Computed values

According to hybrid DFT (HSE06), monoclinic SnGaInZnN4 (No. 6) (remark: doubtful: it includes the strain energy of another functional's geometry) has a ΔH_mix relative to ZnGa2SnN4 (Pmm2) and ZnIn2SnN4 (Pmm2) of 6.703 meV per atom.